Relaxed structures from a DFT study of these cases:
- an O vacancy with added NH near the interface of amorphous HfO2 on amorphous Al2O3
- an O vacancy near the interface of amorphous HfO2 on amorphous Al2O3

They can include metastable forms and reference structures, such as a clean host or a free molecule. Learned potentials proposed many of the starting structures, and made any amorphous part.

A periodic cell (Al52HHf40NO157, charge +1, net moment 1 μB), relaxed in r2SCAN:
251
Lattice="11 0 0 0 11 0 0 0 23.3476" pbc="T T T"
Al 3.313 7.17 0.053
O 0.754 4.526 0.151
Hf 0.052 6.571 0.225
Hf 1.174 9.519 0.369
O 2.412 0.181 0.54
Hf 4.694 2.299 0.46
O 9.67 3.11 0.533
O 3.758 5.463 0.554
O 7.097 7.263 0.637
Hf 8.17 1.86 0.813
Hf 4.517 10.002 0.997
O 10.05 8.238 1.127
Hf 8.074 8.949 1.091
O 1.675 7.614 1.269
O 4.413 7.824 1.362
O 8.575 10.984 1.431
O 7.513 4.991 1.599
O 0.974 1.951 1.673
Hf 5.41 5.819 1.828
O 6.308 9.81 1.823
O 4.426 1.124 2.014
O 5.087 3.754 1.956
O 10.263 5.712 2.044
Hf 0.091 3.783 2.142
O 0.851 9.877 2.361
O 7.082 1.773 2.619
Hf 2.334 0.714 2.738
O 3.421 9.922 2.674
O 1.692 4.388 3.028
Hf 2.983 7.977 3.142
Hf 10.78 8.186 3.081
O 8.479 9.04 3.147
Hf 8.469 5.285 3.363
O 4.017 6.278 3.391
Hf 7.375 10.887 3.362
O 9.563 3.499 3.517
O 6.637 6.508 3.463
Hf 5.284 2.611 3.671
O 1.303 7.067 3.824
O 3.448 1.825 4.096
O 9.509 6.977 4.174
O 7.086 3.969 4.302
O 8.991 0.513 4.423
O 1.26 0.816 4.421
O 4.493 4.217 4.574
Hf 2.596 5.135 4.588
Hf 7.567 7.983 4.727
O 6.419 9.757 4.768
O 10.874 9.059 4.928
Hf 8.418 2.464 4.989
O 3.308 8.456 5.028
O 6.475 1.548 5.119
Hf 10.772 0.018 5.415
Hf 5.793 5.599 5.398
O 1.889 3.516 5.582
O 7.868 6.013 5.564
O 5.876 7.58 5.889
O 4.198 0.198 6.024
Hf 2.626 1.551 6.042
O 10.315 1.979 6.085
O 10.236 5.1 6.126
Hf 10.707 7.171 6.069
Hf 4.707 9.255 6.117
O 1.488 6.042 6.209
O 8.639 8.62 6.242
O 3.991 5.742 6.59
O 4.286 2.707 6.704
O 8.268 3.188 6.831
O 1.426 10.939 6.785
Hf 5.658 1.248 7.196
Hf 0.824 4.159 7.15
O 6.382 4.904 7.21
Hf 8.491 5.136 7.308
O 7.772 0.847 7.415
O 1.04 8.18 7.389
O 9.936 10.611 7.393
Hf 7.945 9.863 7.571
O 5.922 10.164 7.716
O 1.632 2.375 7.819
O 9.712 6.933 7.819
Hf 2.666 6.956 7.78
Hf 9.513 1.762 7.971
Hf 4.678 4.21 8
O 3.808 8.676 7.975
Hf 0.675 9.947 8.342
O 2.177 5.026 8.43
O 3.86 0.811 8.538
O 10.137 3.819 8.461
O 5.975 2.62 8.728
O 8.232 5.596 9.323
O 0.029 0.83 9.352
O 8.422 9.291 9.381
O 4.612 5.737 9.479
Hf 4.309 10.158 9.542
O 3.719 3.229 9.556
Hf 2.197 1.686 9.662
O 2.086 10.393 9.749
Hf 9.387 7.332 9.807
O 8.847 2.048 9.869
O 2.525 7.053 9.936
O 0.072 8.563 9.919
O 5.796 8.647 10.053
Hf 9.19 4.024 10.311
O 5.892 0.199 10.42
O 1.419 3.58 10.538
Hf 2.89 4.896 10.474
Hf 5.428 2.337 10.732
Hf 4.519 7.343 10.764
N 7.116 3.887 10.926
O 10.264 5.83 10.914
H 6.761 4.834 11.081
Hf 7.245 9.755 11.056
Hf 10.14 0.972 11.238
O 3.609 1.288 11.196
O 3.545 9.071 11.268
Hf 1.424 9.026 11.383
O 8.303 7.854 11.456
O 1.135 1.425 11.71
O 8.265 0.327 11.795
O 4.458 3.952 11.786
O 10.121 3.013 11.852
O 5.912 6.576 12.135
O 10.882 10.155 12.068
Al 0.874 3.234 12.17
O 3.356 6.126 12.221
O 6.364 2.026 12.645
Al 10.605 6.124 12.608
Al 2.684 1.201 12.721
O 0.884 7.449 12.73
Al 5 5.221 12.86
Al 7.37 7.316 12.894
O 0.737 4.84 13.043
O 6.817 9.126 12.968
O 2.028 10.432 13.248
Al 8.005 1.387 13.273
O 8.881 6.008 13.316
O 2.165 2.886 13.402
O 9.841 0.939 13.56
Al 2.358 6.772 13.573
O 4.139 0.652 13.699
Al 0.25 10.75 13.844
O 6.433 4.531 13.892
Al 5.548 1.561 14.135
O 3.362 8.167 14.09
O 8.577 2.891 14.186
Al 8.158 4.579 14.176
Al 3.495 10.019 14.294
O 6.969 0.503 14.529
O 4.447 5.724 14.529
Al 6.762 9.74 14.627
Al 1.512 4.101 14.668
O 6.724 7.286 14.713
Al 10.175 2.182 14.891
O 0.792 1.203 14.963
Al 4.807 7.519 15.012
O 1.941 5.87 15.07
O 5.108 9.454 15.239
O 10.69 9.682 15.157
O 10.788 3.874 15.305
Al 5.407 4.485 15.344
O 5.205 2.7 15.518
O 8.111 9.216 15.656
O 3.04 10.818 15.826
O 8.338 5.211 15.858
Al 8.107 7.383 15.937
O 2.361 3.222 16.007
Al 2.152 1.361 16.055
O 9.902 7.109 16.117
O 9.521 1.265 16.257
Al 10.209 5.222 16.435
Al 9.232 10.455 16.356
Al 10.994 8.498 16.455
O 4.226 7.265 16.667
Al 2.269 6.292 16.819
O 5.833 4.908 17.002
O 1.566 7.96 17.128
Al 4.261 10.3 17.067
Al 5.494 2.311 17.291
O 7.211 2.869 17.448
Al 7.617 4.702 17.441
O 0.681 5.559 17.352
O 7.296 7.149 17.51
O 7.986 0.016 17.645
O 5.334 0.63 17.552
Al 8.5 1.689 17.599
O 10.303 9.73 17.6
O 2.504 1.558 17.759
Al 2.514 3.393 17.8
Al 5.536 7.569 17.818
O 9.538 4.418 17.944
O 3.153 5.168 17.918
O 5.442 9.275 17.986
O 2.893 10.081 18.242
O 4.38 3.153 18.465
Al 4.847 4.963 18.538
Al 6.721 10.332 18.645
Al 2.048 8.663 18.697
O 1.12 3.553 18.929
Al 0.139 5.07 19.033
O 9.152 2.076 19.16
O 7.605 5.168 19.163
O 5.255 6.582 19.211
Al 10.637 10.398 19.221
Al 2.636 0.525 19.286
Al 7.961 7.038 19.306
O 0.803 0.661 19.53
O 9.684 6.941 19.501
O 7.544 8.919 19.475
Al 8.802 3.862 19.634
O 0.62 9.014 19.666
O 1.08 6.281 19.983
O 3.01 7.946 19.964
O 6.664 0.455 20.116
Al 0.93 2.329 20.198
O 2.687 2.015 20.313
O 5.31 4.451 20.319
O 9.413 10.782 20.398
Al 8.242 1.282 20.538
Al 3.923 3.218 20.45
Al 10.962 7.589 20.465
O 10.263 4.25 20.558
O 3.737 10.673 20.567
Al 2.656 6.342 20.81
O 7.797 3.047 20.858
Al 5.707 6.123 21.017
O 7.228 7.048 21.022
O 2.935 4.56 21.142
Al 7.208 8.795 21.199
Al 3.937 8.913 21.168
Al 5.253 0.33 21.282
O 5.032 2.26 21.454
O 5.615 9.406 21.566
Al 6.362 3.508 21.665
O 4.297 6.991 21.737
O 0.453 2.429 21.92
O 0.065 8.115 22.166
Al 9.53 10.649 22.151
O 8.488 1.052 22.309
Al 10.373 3.885 22.37
O 6.392 5.125 22.43
O 8.364 9.335 22.433
O 1.935 6.387 22.47
O 9.442 5.556 22.726
O 3.093 8.967 22.823
Al 2.505 4.58 22.93
O 0.078 10.972 22.888
O 5.177 0.408 23.058
O 2.824 2.816 23.244
Al 1.337 1.564 23.281
O 6.619 2.743 23.306
Al 7.785 5.753 23.343

A periodic cell (Al52HHf40NO157), relaxed in r2SCAN:
251
Lattice="11 0 0 0 11 0 0 0 23.3476" pbc="T T T"
Al 3.317 7.16 0.057
O 0.763 4.514 0.153
Hf 0.062 6.559 0.233
Hf 1.186 9.507 0.367
O 2.42 0.171 0.538
Hf 4.701 2.279 0.458
O 9.676 3.099 0.532
O 3.761 5.45 0.554
O 7.127 7.268 0.612
Hf 8.175 1.853 0.812
Hf 4.532 9.988 1.001
O 10.076 8.234 1.134
Hf 8.095 8.946 1.099
O 1.705 7.604 1.254
O 4.432 7.81 1.359
O 8.596 10.982 1.428
O 7.512 4.984 1.592
O 0.982 1.94 1.677
Hf 5.408 5.793 1.831
O 6.328 9.805 1.812
O 4.433 1.102 2.01
O 5.087 3.733 1.954
O 10.26 5.689 2.036
Hf 0.098 3.773 2.149
O 0.865 9.876 2.358
O 7.078 1.762 2.601
Hf 2.338 0.698 2.742
O 3.43 9.905 2.673
O 1.691 4.384 3.041
Hf 2.986 7.959 3.137
Hf 10.774 8.21 3.103
O 8.498 9.039 3.149
Hf 8.475 5.276 3.361
O 4.012 6.255 3.378
Hf 7.389 10.889 3.367
O 9.569 3.488 3.519
O 6.643 6.495 3.453
Hf 5.293 2.592 3.675
O 1.294 7.078 3.81
O 3.453 1.815 4.093
O 9.511 6.969 4.167
O 7.093 3.955 4.297
O 9.002 0.506 4.425
O 1.27 0.799 4.428
O 4.505 4.201 4.572
Hf 2.61 5.116 4.605
Hf 7.571 7.971 4.723
O 6.405 9.737 4.722
O 10.869 9.065 4.941
Hf 8.428 2.456 5.003
O 3.313 8.436 5.019
O 6.492 1.521 5.101
Hf 10.78 0.022 5.448
Hf 5.809 5.581 5.406
O 1.893 3.501 5.591
O 7.88 6.002 5.562
O 5.882 7.567 5.872
O 4.203 0.194 6.021
Hf 2.633 1.54 6.051
O 10.314 1.977 6.09
O 10.248 5.101 6.135
Hf 10.717 7.166 6.079
Hf 4.723 9.256 6.085
O 1.494 6.033 6.201
O 8.623 8.628 6.236
O 4.01 5.734 6.569
O 4.298 2.695 6.71
O 8.262 3.19 6.83
O 1.43 10.932 6.802
Hf 5.659 1.237 7.222
Hf 0.834 4.148 7.173
O 6.389 4.901 7.217
Hf 8.51 5.137 7.323
O 7.776 0.848 7.426
O 1.05 8.183 7.38
O 9.944 10.606 7.406
Hf 7.963 9.862 7.589
O 5.945 10.14 7.683
O 1.629 2.353 7.822
Hf 2.685 6.969 7.753
O 9.731 6.955 7.822
O 3.822 8.691 7.922
Hf 9.512 1.78 7.996
Hf 4.674 4.215 8.014
O 2.256 4.987 8.389
Hf 0.678 9.93 8.375
O 10.128 3.825 8.455
O 3.907 0.794 8.556
O 5.994 2.627 8.739
O 8.244 5.632 9.313
O 0.015 0.823 9.36
O 8.422 9.284 9.4
O 3.719 3.179 9.54
O 4.669 5.693 9.524
Hf 4.295 10.091 9.527
Hf 2.193 1.665 9.671
O 2.103 10.402 9.734
O 2.568 7.047 9.817
Hf 9.389 7.326 9.838
O 8.823 2.052 9.871
O 0.094 8.547 9.944
O 5.78 8.626 10.079
O 5.879 0.169 10.402
Hf 9.107 4.054 10.361
O 1.437 3.568 10.537
Hf 2.914 4.886 10.475
Hf 5.385 2.263 10.687
Hf 4.513 7.29 10.839
O 10.246 5.837 10.961
Hf 7.229 9.735 11.069
Hf 10.121 0.969 11.239
O 3.606 1.278 11.213
N 7.26 3.941 11.258
O 3.525 9.049 11.26
O 8.343 7.896 11.501
Hf 1.416 8.972 11.464
O 1.131 1.404 11.699
O 4.523 3.936 11.724
O 8.242 0.323 11.803
O 10.123 2.982 11.839
H 7.492 3.206 11.922
O 3.226 6.168 12.083
O 6.01 6.551 12.095
O 10.864 10.143 12.081
Al 0.868 3.219 12.159
Al 5.952 4.785 12.238
Al 2.665 1.189 12.732
O 6.314 1.955 12.674
Al 10.658 6.143 12.651
O 0.943 7.431 12.784
Al 7.396 7.338 12.929
O 6.788 9.135 12.993
O 0.694 4.782 13.066
Al 7.982 1.327 13.317
O 2.003 10.424 13.252
O 2.153 2.862 13.402
O 8.936 6.061 13.394
O 9.809 0.908 13.582
Al 2.602 6.656 13.647
O 4.107 0.631 13.723
Al 0.23 10.739 13.845
O 6.519 4.598 13.932
O 3.4 8.207 14.089
Al 5.509 1.539 14.17
O 8.567 2.876 14.179
Al 8.25 4.593 14.218
Al 3.461 10.016 14.312
O 4.317 5.864 14.542
O 6.949 0.495 14.582
Al 1.473 4.086 14.663
O 6.728 7.321 14.743
Al 6.748 9.728 14.666
Al 10.157 2.169 14.895
O 0.766 1.201 14.963
Al 4.813 7.535 15.044
O 1.867 5.851 15.093
Al 5.289 4.592 15.2
O 10.681 9.684 15.171
O 10.746 3.867 15.328
O 5.103 9.49 15.313
O 5.152 2.785 15.43
O 8.12 9.219 15.671
O 2.975 10.788 15.838
O 8.354 5.231 15.892
O 2.321 3.212 16.011
Al 8.112 7.388 15.958
Al 2.125 1.347 16.063
O 9.9 7.118 16.164
O 9.497 1.261 16.262
Al 9.241 10.453 16.359
Al 10.199 5.222 16.47
Al 10.996 8.501 16.461
O 4.237 7.358 16.722
Al 2.221 6.282 16.819
O 5.791 4.908 16.928
Al 4.288 10.3 17.029
O 1.56 7.957 17.133
Al 5.447 2.383 17.194
O 5.256 0.712 17.389
O 7.183 2.87 17.407
Al 7.562 4.683 17.408
O 0.662 5.556 17.388
O 7.292 7.179 17.534
Al 8.453 1.678 17.587
O 10.311 9.741 17.609
O 7.98 10.997 17.655
O 2.456 1.56 17.768
Al 2.489 3.396 17.796
O 3.133 5.186 17.906
Al 5.543 7.626 17.856
O 9.543 4.395 17.964
O 5.48 9.34 18.058
O 2.925 10.074 18.243
O 4.356 3.176 18.44
Al 4.832 4.988 18.488
Al 2.069 8.661 18.689
Al 6.822 10.266 18.721
O 1.123 3.557 18.959
O 9.119 2.064 19.142
Al 0.118 5.066 19.06
O 7.587 5.151 19.13
O 5.257 6.584 19.213
Al 10.654 10.394 19.229
Al 2.654 0.517 19.275
Al 7.979 6.997 19.309
O 9.703 6.885 19.517
O 7.624 8.879 19.527
O 0.822 0.644 19.56
Al 8.795 3.85 19.613
O 0.627 8.996 19.66
O 1.088 6.261 20.003
O 3.013 7.937 19.968
O 6.678 0.442 20.115
Al 0.961 2.316 20.208
O 2.713 2.004 20.309
O 5.324 4.441 20.298
Al 3.944 3.216 20.418
O 9.425 10.788 20.398
Al 8.248 1.286 20.54
Al 10.977 7.574 20.467
O 10.243 4.233 20.568
O 3.746 10.66 20.574
Al 2.667 6.329 20.811
O 7.8 3.046 20.858
Al 5.702 6.1 21.009
O 7.24 7 21.027
O 2.956 4.548 21.142
Al 7.229 8.741 21.241
Al 3.948 8.902 21.166
Al 5.261 0.319 21.275
O 5.041 2.248 21.44
O 5.636 9.382 21.549
Al 6.361 3.498 21.66
O 4.304 6.978 21.738
O 0.468 2.423 21.924
Al 9.54 10.649 22.15
O 0.077 8.103 22.168
O 8.493 1.046 22.308
Al 10.377 3.877 22.371
O 6.381 5.11 22.437
O 8.39 9.325 22.44
O 1.944 6.371 22.471
O 9.45 5.551 22.73
O 3.109 8.959 22.822
Al 2.514 4.566 22.926
O 0.088 10.963 22.888
O 5.184 0.39 23.05
O 2.832 2.803 23.248
Al 1.347 1.554 23.286
O 6.622 2.728 23.299
Al 7.786 5.743 23.334

A periodic cell (Al52HHf40NO157, charge -1, net moment 1 μB), relaxed in r2SCAN:
251
Lattice="11 0 0 0 11 0 0 0 23.3476" pbc="T T T"
Al 7.775 5.733 0.019
Al 3.303 7.174 0.032
O 0.751 4.525 0.156
Hf 0.038 6.561 0.277
Hf 1.189 9.518 0.334
Hf 4.696 2.3 0.447
O 2.413 0.182 0.515
O 9.667 3.083 0.514
O 3.753 5.465 0.533
O 7.092 7.255 0.648
Hf 8.163 1.845 0.811
Hf 4.5 10.005 0.986
Hf 8.036 8.953 1.099
O 1.73 7.625 1.178
O 10.008 8.214 1.163
O 4.413 7.84 1.339
O 8.587 10.981 1.459
O 7.473 4.97 1.614
O 0.99 1.953 1.677
O 6.293 9.838 1.825
Hf 5.354 5.832 1.864
O 4.387 1.14 2.001
O 5.053 3.762 1.953
O 10.173 5.624 2.02
Hf 0.058 3.772 2.171
O 0.831 9.906 2.324
O 7.02 1.756 2.572
O 3.389 9.934 2.648
Hf 2.336 0.74 2.758
O 1.629 4.437 3.051
Hf 2.871 7.995 3.092
Hf 10.622 8.407 3.153
O 8.419 9.052 3.178
O 3.877 6.277 3.316
Hf 8.425 5.251 3.373
Hf 7.356 10.914 3.405
O 9.531 3.456 3.539
O 6.577 6.455 3.502
Hf 5.292 2.632 3.659
O 1.127 7.241 3.718
O 3.479 1.838 4.128
O 9.407 6.973 4.163
O 1.256 0.862 4.441
O 7.077 3.94 4.351
O 8.973 0.557 4.463
O 4.513 4.23 4.611
Hf 2.617 5.13 4.621
Hf 7.455 7.925 4.742
O 6.35 9.736 4.747
O 3.22 8.519 4.967
O 10.745 9.183 4.989
O 6.451 1.508 5.079
Hf 8.384 2.487 5.092
Hf 10.765 0.131 5.503
O 1.893 3.491 5.548
Hf 5.714 5.538 5.669
O 7.75 6.017 5.723
O 5.759 7.568 5.885
O 1.339 6.036 6.043
Hf 10.565 7.162 6.042
O 4.186 0.251 6.057
Hf 2.643 1.625 6.109
O 10.06 5.042 6.056
Hf 4.64 9.268 6.054
O 10.263 2.064 6.206
O 8.578 8.572 6.229
O 3.811 5.854 6.479
O 1.426 0.024 6.82
O 8.07 3.18 6.923
O 4.37 2.82 6.988
Hf 0.63 4.109 7.01
Hf 5.645 1.221 7.194
O 7.719 0.825 7.346
O 0.943 8.214 7.294
O 9.91 10.588 7.422
O 6.282 5.024 7.546
Hf 8.447 5.097 7.462
Hf 7.93 9.827 7.566
Hf 2.55 6.946 7.675
O 5.877 10.117 7.697
O 1.645 2.444 7.808
O 9.693 6.851 7.816
O 3.701 8.687 7.865
Hf 9.377 1.737 8.131
O 10.081 3.777 8.388
O 1.489 5.325 8.406
Hf 0.66 9.934 8.354
O 3.857 0.771 8.627
Hf 4.888 4.026 8.647
O 5.999 2.342 8.937
O 8.216 8.891 9.228
O 0.062 0.897 9.322
O 4.108 5.906 9.315
Hf 4.285 9.932 9.449
O 8.408 5.471 9.504
Hf 2.207 1.657 9.603
O 3.179 3.517 9.675
Hf 9.428 7.291 9.82
O 2.119 10.332 9.753
O 2.19 7.311 9.931
O 10.952 8.715 9.9
O 8.787 2.244 9.984
O 5.758 8.471 10.057
Hf 2.179 5.229 10.3
O 5.889 10.945 10.394
Hf 9.644 4.052 10.478
O 0.804 3.76 10.562
O 5.575 3.978 10.819
Hf 5.64 1.88 10.903
Hf 4.529 7.154 10.882
O 10.547 6.026 11.004
Hf 7.352 9.641 10.998
Hf 10.131 0.763 11.209
O 3.747 1.47 11.225
Hf 1.487 8.878 11.348
O 3.596 8.954 11.258
O 8.426 7.875 11.493
O 1.299 1.41 11.563
O 8.195 0.319 11.869
O 3.191 5.944 12.019
O 10.158 2.607 12.08
H 8.13 3.347 12.11
N 8.244 4.358 12.068
Al 6.447 4.773 12.101
O 6.125 6.517 12.052
O 10.941 10.103 12.121
Al 0.849 3.113 12.221
Al 2.739 1.187 12.698
O 6.447 2.075 12.756
Al 10.706 6.242 12.767
O 1.084 7.426 12.831
Al 7.493 7.37 12.951
O 6.867 9.121 12.965
O 0.594 4.728 13.107
O 2.102 10.442 13.224
Al 8.111 1.271 13.424
O 2.236 2.889 13.351
O 4.233 0.621 13.637
O 9.035 6.367 13.59
Al 2.695 6.606 13.624
O 9.768 0.664 13.818
O 6.524 4.574 13.909
Al 0.311 10.662 13.88
Al 8.33 4.537 14.018
O 3.508 8.182 14.006
Al 5.595 1.522 14.221
Al 3.555 10.007 14.259
O 8.61 2.783 14.356
O 4.33 5.842 14.505
O 6.971 0.448 14.599
Al 1.494 4.077 14.663
O 6.724 7.337 14.733
Al 6.817 9.666 14.656
O 0.863 1.204 14.883
Al 10.21 2.096 14.953
Al 4.864 7.512 15.015
O 1.907 5.833 15.072
Al 5.322 4.574 15.167
O 10.844 9.617 15.234
O 5.151 9.481 15.298
O 10.821 3.795 15.375
O 5.186 2.752 15.452
O 8.227 9.167 15.618
O 8.405 5.193 15.812
O 3.082 10.83 15.782
Al 8.2 7.29 15.866
Al 2.187 1.355 16.03
O 2.394 3.207 15.985
O 9.968 7.057 16.224
Al 9.325 10.415 16.345
O 9.704 1.214 16.401
Al 10.242 5.175 16.448
Al 0.04 8.434 16.519
O 4.265 7.317 16.682
Al 2.28 6.255 16.807
O 5.826 4.882 16.899
Al 4.326 10.29 17.007
Al 5.508 2.359 17.214
O 1.611 7.911 17.166
Al 7.611 4.671 17.345
O 7.244 2.846 17.398
O 0.727 5.497 17.366
O 5.322 0.679 17.453
O 7.34 7.153 17.469
Al 8.527 1.658 17.59
O 10.323 9.673 17.646
O 8.001 10.988 17.597
O 2.489 1.554 17.743
Al 2.521 3.392 17.78
Al 5.592 7.596 17.797
O 3.183 5.163 17.908
O 9.582 4.388 17.958
O 5.488 9.304 18.015
O 2.933 10.07 18.2
O 4.402 3.154 18.44
Al 4.89 4.971 18.474
Al 2.099 8.656 18.695
Al 6.799 10.303 18.651
O 1.156 3.535 18.958
Al 0.156 5.041 19.037
O 7.605 5.142 19.082
Al 2.676 0.51 19.248
O 9.145 2.059 19.162
O 5.302 6.58 19.176
Al 10.673 10.371 19.239
Al 7.99 7.008 19.259
O 0.843 0.631 19.545
O 9.705 6.923 19.519
O 7.609 8.902 19.473
Al 8.808 3.855 19.6
O 0.672 8.994 19.695
O 3.051 7.924 19.95
O 1.101 6.262 19.975
O 6.69 0.447 20.094
Al 0.983 2.297 20.204
O 2.736 1.99 20.298
O 5.339 4.448 20.289
Al 3.96 3.215 20.403
O 9.438 10.777 20.405
Al 8.255 1.285 20.538
Al 10.989 7.566 20.478
O 3.774 10.653 20.534
O 10.255 4.25 20.559
Al 2.679 6.321 20.79
O 7.819 3.051 20.859
Al 5.725 6.112 20.988
O 7.25 7.02 20.985
O 2.966 4.542 21.128
Al 3.976 8.898 21.145
Al 7.24 8.76 21.187
Al 5.275 0.322 21.262
O 5.058 2.255 21.43
O 5.653 9.395 21.544
Al 6.375 3.509 21.651
O 4.321 6.98 21.723
O 0.474 2.428 21.914
O 0.06 8.103 22.188
Al 9.525 10.634 22.154
O 8.464 1.024 22.31
Al 10.373 3.89 22.365
O 6.407 5.122 22.411
O 1.935 6.368 22.437
O 8.365 9.317 22.443
O 9.435 5.557 22.737
O 3.114 8.979 22.781
Al 2.502 4.583 22.911
O 0.067 10.969 22.887
O 5.174 0.405 23.041
O 2.829 2.819 23.235
Al 1.349 1.574 23.286
O 6.62 2.746 23.298
